First-principles data

formula & symmetry & method & single-crystal elastic constant C44 [GPa] & Poisson's ratio (Voigt–Reuss–Hill average) & longitudinal wave velocity of the polycrystalline aggregate [km/s] & S-wave velocity of the polycrystalline material [km/s] & Debye temperature Θ$_{D}$ from the average sound velocity [K] \\
\hline
rhombohedral BiInSe$_{2}$ & #166 & SevenNet-0 (machine-learned potential) & 14.01 & 0.312 & 2.551 & 1.333 & 142.1 \\